Computed values

We ran r2SCAN on LaPd2Au10 (Fmmm) and found that its average net Bader charge per La atom is 1.86 e, its average net Bader charge per Pd atom is -0.04 e and its average net Bader charge per Au atom is -0.18 e. We ran r2SCAN on Ru₂Sr₃Ge₇ (Cmmm, #65) and found that its average net Bader charge per Sr atom is 1.35 e, its average net Bader charge per Ru atom is -0.75 e and its average net Bader charge per Ge atom is -0.36 e. When PaSrCl₆ (R-3, #148) is calculated with r2SCAN+rVV10, the average electron effective mass is 10.00 mₑ. We ran r2SCAN on Li2MgHfO4 (I-4m2) and found that its energy separation ΔE to the next valence band is 0.47 eV.